cubic AgBC4P4 (space group No. 215) | hybrid DFT (HSE06) | theoretical band gap: 4.06 eV
K2NaNbO4 (space group I-4), Rb substituting for K (site 2 of 2), 1 in 10 | hybrid DFT (HSE06) (remark: doubtful: it includes the strain energy of another functional's geometry) | substitution energy: 0.07 eV
tetragonal Ti-Ru-Al compound TiRu3Al2 (space group No. 123) | SevenNet-l3i5 (machine-learned potential) | lowest optical phonon at the zone centre (negative if imaginary): 91.16 cm⁻¹
monoclinic Mg-Pd-Au compound Mg2PdAu6 (010) (space group No. 12), 7.9 Å film | DFT (LDA) (remark: doubtful: it includes the strain energy of another functional's geometry) | surface energy: 1.47 J/m²
HfTaNbWC4 (space group Cm) | DFT (PBEsol) | theoretical band gap: 0.00 eV
monoclinic Yb-Cu-Al compound YbCuAl2 (space group No. 12), neutral Al-on-Yb antisite defect (Al_{Yb}) (20-fold site), 36-atom cell | TM | density of states within about 0.4 eV of the Fermi level: 0.402 states/eV per atom
tetragonal Cu2CdSiS4 (100) (space group No. 121), 8.1 Å film | HISS | electron affinity: 5.16 eV
La-Y-Ru-Cu compound LaYRuCu, (110)-oriented film, about 7 Å thick | DFT (r2SCAN) | density of states within about 0.2 eV of the Fermi level: 0.684 states/eV per atom
monoclinic La4Bi2AsN2 (space group No. 12), In atom occupying a Bi lattice site (In_{Bi}), 1 in 6 | PET-OMat-S (machine-learned potential) | substitution energy: 0.48 eV
tetragonal Mg-Y-Sc compound MgY5Sc4 (space group No. 123) | DFT (LDA) (remark: doubtful: it includes the strain energy of another functional's geometry) | formation energy: 0.03 eV per atom
orthorhombic Pt-Cu-In compound Pt3Cu2In (space group No. 65) | DFT (r2SCAN) | density of states within about 0.4 eV of the Fermi level: 0.378 states/eV per atom
Sn7Ge6Si3 (space group P3m1), Sb substituting for Sn (site 5 of 7), 1 in 21 | BEEF-vdW | density of states within about 0.4 eV of the Fermi level: 0.203 states/eV per atom
B3PAsSb (space group Cm), (010) surface, 5.1 Å film | DFT (r2SCAN) | surface energy: 1.51 J/m²
monoclinic Sr2ZnNBi (space group No. 11) | PET-MAD-S 1.6+D3(BJ) (machine-learned potential) | volume: 25.2 Å³ per atom
Sr2Sc2O5 (space group C2/m), (010) surface, 8.2 Å film | HISS | ionization potential: 5.75 eV
monoclinic niobium tin telluride (Nb2SnTe6) (space group No. 12) | r²SCAN+rVV10 | density: 6.798 g/cm³ | mean distance to the nearest neighbour: 2.824 Å | lattice constant a: 17.81 Å | lattice constant b: 3.757 Å | lattice constant c: 8.098 Å | β of the conventional cell: 105.3 °
tetragonal Co-Al compound Co2Al3 (space group No. 139), Mn atom occupying a Co lattice site (Mn_{Co}), 1 in 10 | PBEsol+DMFT | largest lasting moment of a d shell in the paramagnet: 1.706 μB | largest instantaneous moment of a d shell: 2.414 μB
tetragonal strontium gallium oxide (Sr3Ga2O6) (space group No. 139), (101) facet, 11.3 Å film | DFT (PBEsol) | electron affinity: 3.42 eV
Ta3Cd2 (space group I4/mmm) | DFT (r2SCAN) | density of states within about 0.4 eV of the Fermi level: 0.519 states/eV per atom
orthorhombic ZrGeSSe3 (space group No. 36), nanosheet, 2 layers | SG4 | electron affinity: 4.06 eV
monoclinic nickel gold telluride (NiAuTe4) (space group No. 10), Al atom occupying an Au lattice site (Al_{Au}), 1 in 4 | DFT (PBEsol) | density of states within about 0.4 eV of the Fermi level: 0.518 states/eV per atom
LiLa2FeO6 (space group R-3), neutral O interstitial, 40-atom cell | DFT (r2SCAN) (remark: not the ground state) | net spin moment of the cell: 12 μB | largest spin moment on one atom: 2.447 μB
A15 V3Ge (space group No. 223), Cr atom occupying a Ge lattice site (Cr_{Ge}), 1 in 8 | DFT (r2SCAN) | density of states within about 0.4 eV of the Fermi level: 1.099 states/eV per atom
trigonal ZnO (zinc monoxide) (space group No. 156), Al atom occupying a Zn lattice site (Al_{Zn}) (site 6 of 6), 1 in 18 | AM05 (remark: doubtful: it includes the strain energy of another functional's geometry) | substitution energy: -2.30 eV
hexagonal Ta4SnC2As (11-20) (space group No. 187), 8.1 Å film | HISS (remark: doubtful) | density of states within about 0.2 eV of the Fermi level: 0.331 states/eV per atom
CaIrP (space group P213), (001) surface, 12.3 Å film | HSE12s (remark: doubtful: it includes the strain energy of another functional's geometry) | surface energy: 1.49 J/m²
monoclinic niobium tungsten molybdenum selenide (NbWMo2Se8) (space group No. 8), neutral W-on-Mo antisite defect (W_{Mo}) (site 2 of 2), 24-atom cell | r²SCAN+rVV10 | density of states within about 0.4 eV of the Fermi level: 0.308 states/eV per atom
Pb7SnS6Se2 (space group P-1), neutral O interstitial, 32-atom cell, from the pure elements | r²SCAN+rVV10 | formation energy: -0.32 eV
hexagonal Hf-Cu-Pb compound Hf5CuPb3 (space group No. 193), Ta atom occupying a Hf lattice site (Ta_{Hf}) (8-fold site), 10% Ta | DFT (r2SCAN) | density of states within about 0.4 eV of the Fermi level: 0.652 states/eV per atom
monoclinic Ti-Rh-Co-Ir compound Ti3RhCo2Ir6 (space group No. 10) | DFT (LDA) | density of states within about 0.4 eV of the Fermi level: 0.912 states/eV per atom
monoclinic barium lanthanum silver sulfide (BaLaAgS3) (space group No. 11) | MACE-MPA-0 (machine-learned potential) (remark: without LO-TO splitting) | highest zone-center phonon frequency: 269 cm⁻¹
orthorhombic Li5NBr2 (space group No. 71), neutral N-on-Br antisite defect (N_{Br}), 40-atom cell | DFT (PBEsol) | net spin moment of the cell: 2 μB | largest spin moment on one atom: 0.717 μB